{"formula": "FrKCl2", "sg": "R-3m", "case": "(11-20) facet, 9.3 Å film", "xc": "HLE16", "electron affinity [eV]": 1.42}
{"formula": "B5P2AsSb2", "sg": "C2", "case": "(100) facet, 15.3 Å film", "xc": "rVV10", "electron affinity [eV]": 4.54}
{"formula": "SbSeCl", "sg": "P3m1", "case": "two-dimensional structure, 1 layer", "xc": "rVV10", "remark": "doubtful", "electron affinity [eV]": 4.70}
{"formula": "BaZnP", "case": "(010) film, about 12 Å thick (on the ordered crystal's own axes)", "xc": "r2SCAN", "electron affinity [eV]": 2.51}
{"formula": "RhTeBr", "case": "neutral missing Te atom (VTe) in a sheet, 36-atom cell", "xc": "HISS", "remark": "doubtful: the k-mesh, or the interpolation on it, may be too coarse", "electron affinity [eV]": 5.78}
{"formula": "Pb4SnSe2Te3", "sg": "Cm", "case": "(010) surface, 8.9 Å film", "xc": "r²SCAN+rVV10", "electron affinity [eV]": 3.70}
{"formula": "YScAu2Ge2", "sg": "P3m1", "case": "(11-20) facet, 8.7 Å film", "xc": "r2SCAN", "electron affinity [eV]": 3.96}
{"formula": "BeZnTe2", "sg": "Pna21", "case": "(010) facet, 4.1 Å film", "xc": "PBEsol", "electron affinity [eV]": 3.14}
{"formula": "CdO", "sg": "P63/mmc", "case": "(10-10) surface, 10.0 Å film", "xc": "LDA", "electron affinity [eV]": 5.29}
{"formula": "Bi2S3", "sg": "R-3c", "case": "(0001) surface, 6.2 Å film", "xc": "PBEsol", "electron affinity [eV]": 3.76}
{"formula": "Li2TeI6", "case": "two-dimensional structure", "xc": "HSE06", "electron affinity [eV]": 4.04}
{"formula": "CuCdAlS3", "sg": "Cm", "case": "(010) facet, 3.8 Å film", "xc": "BEEF-vdW", "electron affinity [eV]": 3.81}
{"formula": "Ag2TeI6", "sg": "P-31m", "case": "two-dimensional structure, 2 layers", "xc": "MGGAC", "electron affinity [eV]": 4.36}
{"formula": "HfSSe", "sg": "C2/m", "case": "two-dimensional structure, 3 layers", "xc": "LDA", "electron affinity [eV]": 5.40}
{"formula": "MgCdS2", "sg": "Pmmn", "case": "(010) surface, 10.6 Å film", "xc": "SCAN+rVV10", "electron affinity [eV]": 3.78}
{"formula": "BaCaAu2As2", "sg": "P-3m1", "case": "(11-20) facet, 8.9 Å film", "xc": "r2SCAN", "electron affinity [eV]": 3.33}
{"formula": "Al4P3As", "sg": "P3m1", "case": "(11-20) facet, 3.9 Å film", "xc": "HSE06", "electron affinity [eV]": 3.46}
{"formula": "KLiS", "case": "thin (100)-oriented layer, about 13 Å thick, with Na for the outermost K", "xc": "PBEsol", "electron affinity [eV]": 2.03}
{"formula": "Ta2SnO6", "sg": "C2/m", "case": "(010) facet, 5.8 Å film", "xc": "mBEEF", "electron affinity [eV]": 3.27}
{"formula": "YAgS2", "sg": "C2", "case": "(100) facet, 6.6 Å film", "xc": "r2SCAN", "electron affinity [eV]": 3.37}
{"formula": "Cu2ZnSnSeTe3", "sg": "Cm", "case": "(010) facet, 8.5 Å film", "xc": "GAM", "electron affinity [eV]": 3.52}
{"formula": "In3GaPAs3", "sg": "Cm", "case": "(010) facet, 10.5 Å film", "xc": "HSE06", "electron affinity [eV]": 3.87}
{"formula": "SrCaNF", "sg": "R3m", "case": "(11-20) facet, 9.0 Å film", "xc": "PBEsol", "electron affinity [eV]": 1.88}
{"formula": "LaAuAsH", "sg": "P3m1", "case": "(11-20) facet, 10.8 Å film", "xc": "HSE06", "electron affinity [eV]": 3.85}